Relaxed structures from a DFT study of P on B's site at the B core of the 30° Shockley partial in BP (F-43m)

They can include metastable forms and reference structures, such as a clean host or a free molecule. Learned potentials proposed many of the starting structures, and made any amorphous part.

The defect in the dipole's cell (B287P289, charge -2), relaxed in r2SCAN:
576
Lattice="17.1489 -15.7539 0.7958 16.2748 15.7539 -0.6512 0 0 12.8304" pbc="T T T"
P 10.002 7.533 -0.246
B 11.873 8.187 -0.158
B 22.992 8.191 -0.194
P 13.766 4.906 -0.102
P 19.328 4.913 -0.081
B 15.618 5.562 -0.082
B 21.165 5.575 -0.122
P 15.604 7.526 -0.097
P 21.152 7.529 -0.134
B 17.457 8.179 -0.092
P 17.467 10.142 -0.072
P 11.891 10.163 -0.141
B 13.765 10.807 -0.083
B 19.317 10.794 -0.088
P 17.537 2.29 -0.01
B 13.814 2.941 -0.045
B 19.369 2.953 -0.034
P 13.815 12.774 -0.025
P 19.346 12.758 -0.038
B 15.686 13.43 0.004
P 10.33 -0.363 0.146
P 15.796 -0.334 0.089
B 12.13 0.308 0.084
B 17.62 0.325 0.072
B 10.365 -2.343 0.241
B 21.46 -2.285 0.221
P 23.416 -5.553 0.366
B 8.582 -5.029 0.379
P 8.573 -3.111 0.372
P 25.289 -2.856 0.407
P 6.72 -5.624 0.47
B 25.287 -4.864 0.453
B 4.91 -2.343 0.573
B 27.229 -2.263 0.695
P 4.961 -0.346 0.703
B 3.17 0.329 0.776
P 27.541 -0.315 0.915
P 32.957 -0.336 0.918
B 31.148 0.336 0.95
P 3.366 2.305 0.953
B 5.27 2.941 1.033
P 5.307 4.913 1.104
B 27.627 3.012 1.204
P 27.626 4.964 1.249
B 7.189 5.545 1.257
B 9.067 8.209 1.325
P 9.143 2.23 1.428
P 25.768 2.507 1.4
P 10.96 4.895 1.424
B 23.927 5.605 1.379
P 23.922 7.547 1.382
B 11.001 2.924 1.49
B 22.127 2.97 1.516
P 16.555 4.907 1.532
P 22.095 4.928 1.471
B 12.821 5.56 1.482
B 18.398 5.564 1.522
P 12.81 7.53 1.462
P 18.382 7.523 1.508
B 14.673 8.182 1.502
B 20.227 8.177 1.481
P 14.687 10.149 1.523
P 20.232 10.132 1.497
B 16.548 10.802 1.541
P 14.762 2.285 1.582
P 20.302 2.299 1.573
B 16.601 2.945 1.582
P 16.591 12.767 1.596
B 18.445 13.426 1.591
P 14.973 -13.434 1.741
B 16.827 -12.772 1.74
P 7.66 -0.551 1.669
P 23.875 -0.353 1.684
P 13.047 -0.344 1.707
P 18.563 -0.331 1.683
B 9.379 0.285 1.72
B 14.867 0.321 1.681
B 20.39 0.335 1.657
P 16.87 -10.809 1.802
B 18.73 -10.157 1.824
B 13.194 -10.143 1.846
B 15.037 -7.533 1.843
P 15.019 -5.572 1.836
B 16.864 -4.917 1.828
P 11.292 -2.982 1.843
P 16.818 -2.954 1.783
B 13.117 -2.31 1.787
B 18.661 -2.296 1.783
P 13.191 -8.187 1.869
P 18.744 -8.192 1.85
B 20.606 -7.543 1.894
P 20.593 -5.574 1.879
B 11.324 -4.944 1.882
B 22.453 -4.919 1.939
P 22.4 -2.955 1.877
B 24.258 -2.275 1.936
P 24.352 -8.217 2.033
B 9.503 -7.578 1.96
P 9.498 -5.642 1.965
B 7.654 -2.453 1.974
P 26.228 -5.552 2.099
B 5.799 -4.977 2.097
P 5.811 -3.029 2.132
P 25.751 0.46 2.114
B 28.11 -4.922 2.247
P 28.151 -2.949 2.308
B 5.997 0.286 2.29
B 30.051 -2.312 2.383
P 2.259 -0.34 2.365
B 0.445 0.33 2.404
P 30.234 -0.331 2.542
B 28.447 0.346 2.605
P 6.218 2.246 2.631
P 28.514 2.335 2.77
B 8.137 2.86 2.941
P 8.133 4.861 2.904
B 26.698 5.611 2.882
B 24.82 3.113 3.009
P 24.832 5.022 2.985
B 10.005 5.545 2.994
P 10.002 7.534 2.962
B 22.998 8.182 3.012
P 11.966 2.272 3.14
P 23.032 2.334 3.131
P 13.765 4.906 3.105
P 19.33 4.911 3.127
B 15.618 5.562 3.126
B 21.169 5.572 3.086
P 15.605 7.526 3.11
P 21.155 7.527 3.073
B 11.873 8.189 3.051
B 17.458 8.18 3.115
P 17.47 10.144 3.134
P 11.888 10.166 3.069
B 13.763 10.808 3.128
B 19.322 10.798 3.117
P 17.539 2.289 3.198
B 13.812 2.941 3.162
B 19.372 2.95 3.175
P 13.809 12.776 3.189
P 19.36 12.763 3.165
B 15.682 13.43 3.216
P 17.73 -13.441 3.331
P 10.289 -0.361 3.348
P 15.798 -0.334 3.299
P 21.257 -0.323 3.312
B 12.103 0.307 3.288
B 17.629 0.325 3.282
B 23.037 0.357 3.274
B 14.077 -12.763 3.375
B 19.604 -12.781 3.361
P 14.103 -10.802 3.433
P 19.653 -10.816 3.428
B 15.953 -10.151 3.418
P 15.961 -8.188 3.443
P 17.797 -5.572 3.441
B 14.088 -4.921 3.44
P 14.044 -2.959 3.399
P 19.599 -2.955 3.414
B 10.358 -2.333 3.443
B 15.879 -2.299 3.376
B 21.443 -2.287 3.442
B 21.528 -10.174 3.492
P 10.425 -8.201 3.549
P 21.545 -8.199 3.514
B 12.266 -7.538 3.487
B 17.814 -7.536 3.45
P 12.249 -5.582 3.48
B 19.65 -4.92 3.465
B 23.416 -7.546 3.605
P 23.414 -5.559 3.577
B 8.576 -4.997 3.576
P 8.558 -3.059 3.569
P 25.288 -2.878 3.622
P 6.724 -5.623 3.675
B 25.287 -4.877 3.66
B 4.933 -2.337 3.776
B 27.222 -2.267 3.907
P 5.037 -0.35 3.902
B 3.213 0.318 3.964
P 32.944 -0.336 4.144
B 25.749 0.538 4.11
P 27.478 -0.303 4.197
B 31.122 0.335 4.187
P 3.378 2.295 4.155
B 5.281 2.928 4.235
P 5.312 4.905 4.307
B 27.613 3.029 4.409
P 25.779 2.426 4.531
P 27.624 4.969 4.457
B 7.192 5.542 4.463
B 9.067 8.207 4.535
P 9.141 2.225 4.637
P 10.96 4.893 4.633
B 23.922 5.616 4.618
P 23.919 7.558 4.609
B 10.996 2.922 4.7
B 22.116 2.972 4.739
P 16.553 4.907 4.739
P 22.091 4.932 4.689
B 12.82 5.559 4.689
B 18.398 5.563 4.729
P 12.811 7.529 4.669
P 18.383 7.524 4.715
B 14.674 8.181 4.709
B 20.228 8.179 4.687
P 14.691 10.148 4.728
P 20.235 10.135 4.703
B 16.553 10.801 4.747
P 24.115 -0.281 4.83
P 14.757 2.285 4.791
P 20.294 2.298 4.792
B 16.598 2.944 4.789
P 16.6 12.766 4.8
B 18.458 13.426 4.794
P 7.624 -0.527 4.884
P 13.025 -0.342 4.916
P 18.545 -0.332 4.912
B 9.345 0.282 4.925
B 14.853 0.32 4.888
B 20.359 0.334 4.899
P 14.965 -13.435 4.959
B 16.824 -12.774 4.953
P 16.869 -10.81 5.012
B 18.73 -10.157 5.033
P 15.017 -5.572 5.045
B 16.862 -4.917 5.037
P 16.813 -2.954 4.994
B 13.107 -2.307 4.996
B 18.653 -2.297 4.996
B 13.189 -10.139 5.055
P 13.19 -8.185 5.079
P 18.745 -8.19 5.059
B 15.035 -7.532 5.052
B 20.609 -7.539 5.102
P 20.6 -5.568 5.087
B 11.318 -4.935 5.09
B 22.463 -4.904 5.147
P 11.279 -2.973 5.051
P 22.427 -2.929 5.082
B 24.292 -2.235 5.135
P 24.352 -8.22 5.24
B 9.496 -7.559 5.173
P 9.486 -5.613 5.175
B 7.647 -2.414 5.188
P 26.226 -5.554 5.31
B 5.8 -4.971 5.303
P 5.82 -3.025 5.338
B 28.106 -4.92 5.459
P 28.14 -2.943 5.529
B 6.01 0.291 5.542
B 30.039 -2.31 5.598
P 2.293 -0.341 5.559
B 0.475 0.328 5.602
P 30.168 -0.326 5.781
P 6.216 2.248 5.844
B 28.331 0.364 5.868
P 28.476 2.339 5.987
B 8.132 2.862 6.148
P 8.133 4.86 6.112
B 26.7 5.607 6.09
B 24.881 2.984 6.207
P 24.861 4.95 6.189
B 10.004 5.543 6.202
P 10.003 7.531 6.17
B 22.991 8.204 6.222
P 23.062 2.319 6.331
P 13.763 4.904 6.314
P 19.326 4.914 6.336
B 15.617 5.561 6.334
B 21.163 5.579 6.295
P 15.605 7.525 6.318
P 21.152 7.534 6.282
B 11.874 8.186 6.256
B 17.458 8.18 6.323
P 17.472 10.144 6.341
P 11.892 10.161 6.273
B 13.767 10.805 6.331
B 19.324 10.798 6.325
B 23.18 0.36 6.441
P 11.959 2.269 6.351
P 17.532 2.289 6.408
B 13.807 2.939 6.372
B 19.363 2.953 6.385
P 13.817 12.771 6.391
P 19.364 12.763 6.373
B 15.691 13.429 6.417
P 17.741 -13.442 6.535
P 15.783 -0.334 6.509
P 21.344 -0.32 6.493
B 12.08 0.306 6.509
B 17.607 0.324 6.493
B 14.058 -12.767 6.588
B 19.612 -12.784 6.563
P 14.097 -10.804 6.642
P 19.657 -10.818 6.633
B 15.95 -10.152 6.626
P 17.8 -5.57 6.648
B 14.084 -4.92 6.647
P 14.037 -2.958 6.606
P 19.608 -2.95 6.618
B 15.873 -2.299 6.584
B 21.458 -2.283 6.643
P 10.25 -0.357 6.555
B 21.532 -10.176 6.696
P 15.96 -8.188 6.651
P 21.547 -8.199 6.719
B 12.262 -7.537 6.694
B 17.814 -7.535 6.658
P 12.244 -5.58 6.687
B 19.654 -4.916 6.671
B 10.345 -2.324 6.655
P 10.42 -8.199 6.756
B 23.417 -7.545 6.812
P 23.415 -5.556 6.783
B 8.565 -4.967 6.798
P 8.537 -3.02 6.791
P 25.287 -2.867 6.832
P 6.719 -5.608 6.886
B 25.286 -4.87 6.87
B 4.936 -2.338 6.987
B 27.207 -2.255 7.135
P 5.048 -0.355 7.12
B 3.23 0.319 7.173
P 32.969 -0.337 7.329
B 31.157 0.334 7.369
P 3.381 2.297 7.361
B 5.277 2.937 7.44
P 27.366 -0.284 7.488
P 5.311 4.909 7.515
B 27.599 3.024 7.64
P 27.62 4.965 7.67
B 7.192 5.543 7.671
B 9.068 8.207 7.74
P 9.123 2.222 7.845
P 25.766 2.398 7.838
P 10.955 4.889 7.841
B 23.925 5.618 7.798
P 23.919 7.558 7.799
B 10.986 2.916 7.909
B 22.128 2.974 7.933
P 16.552 4.907 7.948
P 22.096 4.933 7.887
B 12.817 5.556 7.897
B 18.396 5.565 7.938
P 12.81 7.527 7.877
P 18.382 7.524 7.924
B 14.673 8.18 7.916
B 20.226 8.179 7.897
P 14.691 10.147 7.936
P 20.232 10.134 7.914
P 14.754 2.284 7.999
P 20.303 2.299 7.989
B 16.595 2.944 7.998
B 16.553 10.801 7.953
P 16.601 12.766 8.006
B 18.458 13.426 8.001
P 13.02 -0.342 8.125
P 18.56 -0.33 8.1
P 24.066 -0.276 8.101
B 9.288 0.281 8.137
B 14.848 0.32 8.098
B 20.385 0.335 8.075
P 14.976 -13.435 8.159
B 16.831 -12.773 8.154
P 16.872 -10.81 8.217
B 18.733 -10.157 8.237
P 15.018 -5.571 8.25
B 16.863 -4.916 8.242
P 16.816 -2.953 8.198
B 13.104 -2.306 8.205
B 18.658 -2.295 8.198
B 13.187 -10.14 8.265
P 13.19 -8.185 8.285
P 18.747 -8.191 8.265
B 15.036 -7.531 8.258
B 20.61 -7.539 8.308
P 20.599 -5.569 8.293
B 11.316 -4.932 8.298
P 11.274 -2.969 8.258
P 22.424 -2.932 8.289
B 24.277 -2.235 8.347
P 24.353 -8.22 8.447
B 9.495 -7.556 8.377
P 9.484 -5.611 8.381
B 22.46 -4.905 8.353
B 7.633 -2.412 8.438
B 25.76 0.534 8.399
P 26.231 -5.556 8.514
B 5.797 -4.972 8.517
P 5.812 -3.027 8.556
B 28.114 -4.926 8.661
P 28.157 -2.954 8.723
B 30.059 -2.316 8.797
P 7.661 -0.524 8.775
P 2.295 -0.34 8.763
B 0.48 0.328 8.805
B 5.949 0.302 8.754
P 30.255 -0.336 8.954
B 28.475 0.336 9.022
P 6.199 2.254 9.054
P 28.521 2.329 9.18
P 8.129 4.859 9.322
B 26.698 5.618 9.294
B 8.123 2.859 9.358
B 24.836 3.117 9.403
P 24.837 5.018 9.391
B 10.001 5.542 9.41
P 10.002 7.532 9.378
B 22.996 8.185 9.43
P 23.05 2.337 9.538
P 13.762 4.903 9.521
P 19.33 4.913 9.541
B 15.616 5.561 9.541
B 21.168 5.575 9.5
P 15.603 7.525 9.526
P 21.153 7.529 9.489
B 11.874 8.186 9.465
B 17.457 8.18 9.531
P 17.469 10.143 9.55
P 11.892 10.161 9.481
B 13.768 10.805 9.54
B 19.319 10.797 9.534
B 23.084 0.358 9.648
P 11.957 2.264 9.558
P 17.539 2.29 9.612
B 13.805 2.938 9.579
B 19.372 2.952 9.588
P 13.82 12.771 9.598
P 19.355 12.761 9.584
B 15.692 13.43 9.625
P 17.742 -13.442 9.741
P 15.797 -0.333 9.71
P 21.295 -0.316 9.707
B 12.089 0.301 9.722
B 17.626 0.325 9.693
B 14.081 -12.763 9.789
B 19.612 -12.782 9.768
P 14.106 -10.802 9.846
P 19.657 -10.816 9.839
B 15.955 -10.149 9.831
P 14.043 -2.958 9.81
P 19.607 -2.951 9.825
B 15.878 -2.298 9.789
B 21.453 -2.28 9.848
P 10.254 -0.357 9.775
B 21.53 -10.172 9.903
P 15.963 -8.187 9.856
P 21.547 -8.196 9.926
B 12.266 -7.535 9.9
B 17.816 -7.534 9.864
P 12.249 -5.58 9.891
P 17.8 -5.57 9.854
B 14.088 -4.92 9.853
B 19.653 -4.916 9.877
B 10.344 -2.329 9.868
P 10.425 -8.197 9.959
B 23.418 -7.543 10.018
P 23.419 -5.554 9.988
B 8.571 -4.991 10.019
P 8.542 -3.052 10.011
P 25.304 -2.875 10.027
P 6.721 -5.622 10.096
B 25.292 -4.872 10.072
B 4.926 -2.339 10.198
B 27.239 -2.27 10.319
P 5.007 -0.35 10.329
B 25.809 0.525 10.3
B 3.203 0.322 10.398
P 32.979 -0.337 10.538
P 27.501 -0.303 10.567
B 31.179 0.333 10.572
P 3.372 2.302 10.573
B 5.269 2.946 10.649
P 5.308 4.915 10.724
B 27.623 3.027 10.811
P 25.8 2.384 10.893
P 27.629 4.965 10.864
B 7.189 5.546 10.879
B 9.067 8.21 10.949
P 10.954 4.888 11.048
B 23.925 5.613 11.022
P 23.922 7.552 11.022
P 9.122 2.217 11.058
B 10.988 2.912 11.117
B 22.126 2.974 11.142
P 22.094 4.932 11.1
B 12.817 5.555 11.105
B 18.398 5.564 11.144
P 12.809 7.526 11.085
P 18.381 7.523 11.131
B 14.672 8.179 11.125
B 20.225 8.176 11.104
P 14.689 10.146 11.144
P 20.228 10.129 11.121
P 24.179 -0.272 11.187
P 14.76 2.285 11.203
P 20.301 2.301 11.201
B 16.6 2.945 11.203
P 16.554 4.907 11.154
B 16.55 10.8 11.163
P 16.594 12.765 11.216
B 18.448 13.425 11.211
P 13.045 -0.344 11.323
P 18.555 -0.33 11.317
B 14.865 0.32 11.3
B 20.374 0.337 11.29
P 14.984 -13.437 11.364
B 16.834 -12.772 11.361
P 16.873 -10.808 11.424
B 18.733 -10.155 11.445
B 16.864 -4.916 11.449
P 16.817 -2.953 11.405
B 13.114 -2.309 11.409
B 18.658 -2.295 11.406
B 9.302 0.273 11.39
B 13.193 -10.138 11.466
P 13.193 -8.185 11.49
P 18.747 -8.188 11.472
B 15.038 -7.531 11.465
B 20.611 -7.536 11.515
P 15.02 -5.572 11.457
P 20.602 -5.564 11.5
B 11.323 -4.941 11.504
P 11.287 -2.978 11.46
P 22.436 -2.923 11.49
B 24.302 -2.226 11.534
B 9.503 -7.575 11.585
P 9.498 -5.64 11.586
B 22.466 -4.899 11.558
P 24.352 -8.217 11.655
P 26.229 -5.55 11.723
B 5.793 -4.981 11.723
B 7.633 -2.446 11.663
P 5.8 -3.037 11.766
B 28.113 -4.922 11.87
P 28.157 -2.949 11.929
B 30.056 -2.31 12.002
P 7.631 -0.548 12.009
P 2.269 -0.34 11.98
B 0.464 0.331 12.019
B 5.916 0.304 11.958
P 30.234 -0.328 12.146
B 28.44 0.359 12.177
P 6.192 2.261 12.263
P 28.505 2.329 12.372
P 8.128 4.864 12.529
B 26.708 5.596 12.497
B 8.125 2.867 12.566
B 24.881 2.967 12.574
P 24.867 4.944 12.591
B 10.002 5.544 12.617
P 23.063 2.322 12.738
B 23.19 0.37 12.8
P 11.97 2.271 12.761
P 21.344 -0.32 12.888
P 17.738 -13.439 12.951
B 14.073 -12.764 12.991
B 19.607 -12.778 12.98
P 19.655 -10.814 13.049
B 15.954 -10.15 13.038
P 14.046 -2.961 13.018
P 19.609 -2.949 13.03
B 15.88 -2.299 12.997
P 14.104 -10.803 13.051
B 21.529 -10.171 13.113
P 15.962 -8.187 13.064
P 21.546 -8.195 13.135
B 12.267 -7.543 13.107
B 17.816 -7.534 13.072
P 12.251 -5.586 13.1
P 17.801 -5.57 13.062
B 14.089 -4.923 13.061
B 19.655 -4.916 13.084
P 10.427 -8.213 13.168
B 23.417 -7.542 13.227
